DFT results

rock-salt ThP; r²SCAN; mean Bader charge (Th): 1.90 e; mean Bader charge (P): -1.90 e
TiRuZn (space group I4mm, #107); r²SCAN; mean Bader charge (Ti): 1.39 e; mean Bader charge (Ru): -1.20 e; mean Bader charge (Zn): -0.20 e
MgNbIrCu (space group F4̄3m, #216); r²SCAN; mean Bader charge (Mg): 1.60 e; mean Bader charge (Nb): 1.22 e; mean Bader charge (Ir): -2.24 e; mean Bader charge (Cu): -0.58 e
Au₄Zn₂AlSn (space group R3̄m, #166); r²SCAN; mean Bader charge (Au): -0.94 e; mean Bader charge (Zn): 0.60 e; mean Bader charge (Al): 1.93 e; mean Bader charge (Sn): 0.63 e
Ba₄AgSb₃O₁₂ (space group Im3̄m, #229); r²SCAN; mean Bader charge (Ag): 0.82 e; mean Bader charge (Ba): 1.61 e; mean Bader charge (Sb): 2.94 e; mean Bader charge (O): -1.34 e
SrCa8Ir2 (space group C2/m); r²SCAN; mean Bader charge (Sr): 0.66 e; mean Bader charge (Ca): 0.82 e; mean Bader charge (Ir): -3.33 e
Dy₂O₃ (space group P3̄m1, #164); r²SCAN; mean Bader charge (Dy): 2.15 e; mean Bader charge (O): -1.43 e
Zr₂CoIrSb₂ (space group Pm, #6); r²SCAN; mean Bader charge (Zr): 1.62 e; mean Bader charge (Co): -0.91 e; mean Bader charge (Ir): -1.68 e; mean Bader charge (Sb): -0.32 e
HfZr₂Cu₄Si₄ (space group Immm, #71); r²SCAN; mean Bader charge (Hf): 1.54 e; mean Bader charge (Zr): 1.55 e; mean Bader charge (Cu): -0.40 e; mean Bader charge (Si): -0.76 e
Zr₅Pb₃As (space group P6₃/mcm, #193); r²SCAN; mean Bader charge (Zr): 1.20 e; mean Bader charge (Pb): -1.51 e; mean Bader charge (As): -1.47 e
TbMnInBr₆ (space group P3̄1c, #163); r²SCAN+U+rVV10; mean Bader charge (Tb): 2.03 e; mean Bader charge (Mn): 1.36 e; mean Bader charge (In): 0.78 e; mean Bader charge (Br): -0.70 e
Cs₂TeS₂ (space group Cmc2₁, #36); r²SCAN+rVV10; mean Bader charge (Cs): 0.78 e; mean Bader charge (Te): 0.37 e; mean Bader charge (S): -0.97 e
Y₃BeCrS₇ (space group P6₃, #173); r²SCAN; mean Bader charge (Y): 2.04 e; mean Bader charge (Be): 1.68 e; mean Bader charge (Cr): 1.36 e; mean Bader charge (S): -1.31 e
Cu7Ag (space group C2/m); r²SCAN; mean Bader charge (Cu): 0.02 e; mean Bader charge (Ag): -0.14 e
Ba₂Mg₂GeSi (space group P4mm, #99); r²SCAN; mean Bader charge (Ba): 1.14 e; mean Bader charge (Mg): 1.48 e; mean Bader charge (Ge): -2.59 e; mean Bader charge (Si): -2.65 e
La2Au6Zn (space group P-3m1); r²SCAN; mean Bader charge (La): 1.73 e; mean Bader charge (Au): -0.66 e; mean Bader charge (Zn): 0.49 e
FrPtIO6 (space group P312); r²SCAN; mean Bader charge (Fr): 0.95 e; mean Bader charge (Pt): 1.66 e; mean Bader charge (I): 3.44 e; mean Bader charge (O): -1.01 e
LuAlO3 (space group R-3c); r²SCAN; mean Bader charge (Lu): 2.21 e; mean Bader charge (Al): 2.60 e; mean Bader charge (O): -1.60 e
Ce₃PrNd₂N₆ (space group C2/m, #12); r²SCAN; mean Bader charge (Ce): 1.84 e; mean Bader charge (Pr): 1.73 e; mean Bader charge (Nd): 1.74 e; mean Bader charge (N): -1.79 e
LaYPd₂In₄ (space group Amm2, #38); r²SCAN; mean Bader charge (La): 1.43 e; mean Bader charge (Y): 1.65 e; mean Bader charge (Pd): -1.17 e; mean Bader charge (In): -0.18 e
Ca3PtGa3Si2 (space group P-62m); r²SCAN; mean Bader charge (Ca): 1.34 e; mean Bader charge (Pt): -1.55 e; mean Bader charge (Ga): 0.06 e; mean Bader charge (Si): -1.32 e
BaPuO₂N (space group P4/mmm, #123); r²SCAN; mean Bader charge (Ba): 1.56 e; mean Bader charge (Pu): 2.32 e; mean Bader charge (O): -1.28 e; mean Bader charge (N): -1.33 e
Ba₂Sr₃Si₇ (space group P6̄2m, #189); r²SCAN; mean Bader charge (Ba): 1.17 e; mean Bader charge (Sr): 1.30 e; mean Bader charge (Si): -0.89 e
W2TeSeS2 (space group P3m1); r²SCAN+rVV10; mean Bader charge (W): 1.20 e; mean Bader charge (Te): -0.30 e; mean Bader charge (Se): -0.59 e; mean Bader charge (S): -0.75 e
C₂₆H₂₉NO₆ (space group P1, #1); r²SCAN+rVV10; mean Bader charge (C): 0.18 e; mean Bader charge (H): 0.13 e; mean Bader charge (O): -1.22 e; mean Bader charge (N): -1.10 e
Sc₁₄HfIn (space group P4/mmm, #123); r²SCAN; mean Bader charge (Sc): 0.44 e; mean Bader charge (Hf): -3.08 e; mean Bader charge (In): -2.30 e
TaPd₂Te₃ (space group P2₁/m, #11); r²SCAN+rVV10; mean Bader charge (Pd): -0.37 e; mean Bader charge (Ta): 1.45 e; mean Bader charge (Te): -0.24 e
Y₂Pt₅Cu₂Au (space group P4/mbm, #127); r²SCAN; mean Bader charge (Y): 1.86 e; mean Bader charge (Pt): -0.70 e; mean Bader charge (Cu): 0.03 e; mean Bader charge (Au): -0.26 e
AuGaAl (space group F-43m); r²SCAN; mean Bader charge (Au): -2.35 e; mean Bader charge (Ga): 0.47 e; mean Bader charge (Al): 1.87 e
CsRbCa₂P₂ (space group P4mm, #99); r²SCAN+rVV10; mean Bader charge (Cs): 0.67 e; mean Bader charge (Rb): 0.74 e; mean Bader charge (Ca): 1.38 e; mean Bader charge (P): -2.08 e
ZrPdPtZn (space group I4̄m2, #119); r²SCAN; mean Bader charge (Zr): 1.76 e; mean Bader charge (Pd): -0.66 e; mean Bader charge (Pt): -1.30 e; mean Bader charge (Zn): 0.20 e
CaPd₂Ge₂ (space group P4/nmm, #129); r²SCAN; mean Bader charge (Ca): 1.44 e; mean Bader charge (Pd): -0.73 e; mean Bader charge (Ge): 0.01 e